CsCl-type RuSi (Pm-3m), (211) surface by r²SCAN => surface energy 1.99 J m⁻²
Hf7SnO16 (P1), (011) surface by r²SCAN => surface energy 1.27 J m⁻²